Calculated properties

According to PBE, the (100) face of titanium orthosilicate (TiSiO4) (Cmmm) (12.5 Å thick film) (remark: doubtful: it includes the strain energy of another functional's geometry) has an E_surf of 0.55 J m⁻².
When the (001) surface of MgO (Fm-3m) is measured, the surface energy is 1.2 J/m² ((001) face, extrapolated to 0 K). According to PBE, the (001) surface of MgO (Fm-3m) (10.4 Å film) (remark: doubtful: it includes the strain energy of another functional's geometry) has an E_surf of 0.76 J m⁻².
At the PBEsol level, the (111) face of vacancy-ordered double perovskite rubidium hexachloropalladate(IV) (Fm-3m) (22.7 Å thick film) shows an E_surf of 0.08 J m⁻².
According to PBE, the (11-20) face of GaInMgO4 (R3m) (8.4 Å thick film) (remark: doubtful: it includes the strain energy of another functional's geometry) has an E_surf of 1.17 J m⁻².
At the PBEsol level, the (11-20) face of AlGaP2 (R3m) (7.8 Å thick film) (remark: doubtful: it includes the strain energy of another functional's geometry) shows an E_surf of 0.93 J m⁻².
At the PBEsol level, the (101) surface of tetragonal BaFe2As2 (I4/mmm) (3.7 Å film) shows an E_surf of 1.13 J m⁻².
At the PET-OMat-S (machine-learned potential) level, the (110) face of HfSi4Ti (F222) (6.4 Å thick film) shows an E_surf of 1.95 J m⁻².
At the PET-OMat-S (machine-learned potential) level, the (100) face of Ge2NiPd (Pmn21) (3.5 Å thick film) shows an E_surf of 0.92 J m⁻².
Experimentally, Mo (bcc, Im-3m) has a mean surface energy of 2.2 J/m². At the PET-OMAD-S (machine-learned potential) level, the (111) face of body-centered cubic molybdenum (4.6 Å thick film) shows an E_surf of 3.28 J m⁻².
At the r2SCAN level, the (010) face of MoTi (Cmmm) (4.6 Å thick film) shows an E_surf of 2.41 J m⁻².
According to PBE+D3(BJ), the (11-20) surface of GaAlN2 (P3m1) (7.9 Å film) (remark: doubtful: it includes the strain energy of another functional's geometry) has an E_surf of 2.42 J m⁻².
According to PBE, the (100) face of Mo2Ni2W (C2/m) (4.0 Å thick film) has an E_surf of 2.56 J m⁻².